Crystal	System	Functional	Remark	Result
3C-carborundum	vanadium at the Si position, 3C polytype, charge -1, spin 1, about Td symmetry, nucleus: C with 3 Si at 1.85 Å and 1 V at 2.02 Å, 2.02 Å from the atom with the most spin, mean of 4 alike	r2SCAN on HSE06 geometries	in a test radical the isotropic part was over 25% off the all-electron value	¹³C isotropic hyperfine parameter a_iso -11.6 MHz; dipolar ¹³C hyperfine coupling constant T (A∥ = a_iso + 2T) 0.37 MHz
InGaZnO4 quenched into the amorphous state at 3 K ps⁻¹	O atom (neighbours Ga at 1.93 Å (which has 5 O), Ga at 1.99 Å (5 O), In at 2.26 Å (6 O), In at 2.27 Å (6 O); 1.67 Å from the defect) at an O vacancy (charge +2; the missing O was bonded to 3 Ga; nearest metals Ga at 1.6 Å, Ga at 2.1 Å, Ga at 2.7 Å, Ga at 2.7 Å and In at 3.2 Å), 1 eV broadening, energies calibrated against the measured ZnO peak	LAK with a full core hole on r2SCAN geometries	such values missed their lab check; a learned potential made the glass; includes a lasting rearrangement of the glass	O K-edge onset energy (σ = 0.25 Mb) 532.10 eV; normalized first moment of the O K-edge XAS spectrum over 528–548 eV 538.89 eV; position of the 1st of 2 absorption peaks at the O K edge 533.8 eV; photon energy of O K-edge absorption peak 2 of 2 540.9 eV